## SrBaHf2O6 (Fm-3m)
PBE0 results
computed smallest direct gap: 5.991 eV